Q: What does PBEsol give for tetragonal NiCo2RuSi8 (space group P4/mmm, No. 123) (+2% biaxial strain parallel to (001))?
A: The density of states within about 0.4 eV of the Fermi level is 0.380 states/eV per atom and the mean in-plane stress, positive in tension is 2.375 GPa.